HfO2(-111) (monoclinic phase), bare surface modified by O → S exchange at 3.1 nm⁻², recoil ejection of HfS from the surface, Hf at z_top − 1.48 Å (z_top = highest atom), HfS kicked as one unit along the outward normal with its shared ligands, bonded to the surface via 4 Hf-O, 1 Hf-S and 1 S-Hf, A = 1.31 nm², T = 0 K, 17.27 eV recoil, single trajectory | r2SCAN molecular dynamics (remark: may be off, as the trajectory didn't conserve energy well) | HfS2 exit angle relative to the normal as it clears the surface 26 degrees | translational kinetic energy of HfS2 parallel to the surface at the moment of escape 0.15 eV | internal (rotational + vibrational) kinetic energy of the ejected HfS2 as it comes clear 0.80 eV | slab kinetic energy at the moment of HfS2 escape 2.02 eV | max. displacement in the slab as the HfS2 group gets clear 0.77 Å